Simulation summary

With DFT-LDA, we obtain for MnSnN2 (I-42d) (keeping the ZnSnN2 lattice) a net magnetization of 1.21 μB per atom.